Calculated properties

When LiNbO3-type ZnTiO3 in R3c (-1.5% biaxial strain in the (0001) plane) is calculated with DFT (PBEsol), the strain energy per atom is 5.539 meV atom⁻¹ and the half-trace of the in-plane stress tensor (compression negative) is -5.851 GPa. When Al2GaAs3 in I-4m2 (-1% [001] uniaxial strain) is calculated with DFT (PBEsol), the strain energy per atom is 0.529 meV atom⁻¹ and the longitudinal stress in uniaxial tension (+) or compression (−) is -0.720 GPa. We ran GAM on PbTe in P63/mmc (-1.6% uniaxial strain along [11-20]) and found that its strain energy per atom is 1.175 meV atom⁻¹ and its longitudinal stress in uniaxial tension (+) or compression (−) is -0.551 GPa. We ran r2SCAN meta-GGA on Ba2LaTaO6 in R-3 (+1.6% uniaxial strain along [1-100]) (remark: doubtful: a reported test of magnetic order or of stability may not show what is said of it) and found that its strain energy per atom is 0.563 meV atom⁻¹. We ran r2SCAN meta-GGA on chalcopyrite silver indium telluride ((100) biaxial strain, ε = -1.6%) and found that its strain energy per atom is 2.275 meV atom⁻¹ and its half-trace of the in-plane stress tensor (compression negative) is -0.676 GPa. We ran N12 on MgGeN2 in R-3m (+3% biaxial strain in the (10-10) plane, other dimensions held) and found that its strain energy per atom is 23.39 meV atom⁻¹ and its half-trace of the in-plane stress tensor (compression negative) is 12.95 GPa. We ran PET-OMAD-S (machine-learned potential) on Ga3In2As4Sb in R3m ((0001) biaxial strain, ε = +1%) and found that its strain energy per atom is 1.652 meV atom⁻¹ and its half-trace of the in-plane stress tensor (compression negative) is 0.984 GPa. When Li2RbCsI4 in Imm2 ((100) biaxial strain, ε = +1%) is calculated with r2SCAN meta-GGA, the strain energy per atom is 0.593 meV atom⁻¹ and the half-trace of the in-plane stress tensor (compression negative) is 0.226 GPa. When cubic BaZrO3 in Pm-3m (-2% uniaxial strain along [001]) is calculated with PET-MAD-S 1.6+D3(BJ) (machine-learned potential), the strain energy per atom is 5.801 meV atom⁻¹ and the longitudinal stress in uniaxial tension (+) or compression (−) is -6.489 GPa. When rhombohedral perovskite potassium niobium oxide (+1.5% [11-20] uniaxial strain) is calculated with DFT-LDA, the strain energy per atom is 1.395 meV atom⁻¹ and the longitudinal stress in uniaxial tension (+) or compression (−) is 2.976 GPa. When Zn2CdMgS4 in R3m (-3.6% [11-20] uniaxial strain) is calculated with DFT (PBEsol), the strain energy per atom is 6.105 meV atom⁻¹ and the longitudinal stress in uniaxial tension (+) or compression (−) is -2.568 GPa. When Al2GaBP4 in R3m ((0001) biaxial strain, ε = +2.4%) is calculated with GFN1-xTB (tight binding), the strain energy per atom is 11.38 meV atom⁻¹ and the half-trace of the in-plane stress tensor (compression negative) is 3.755 GPa.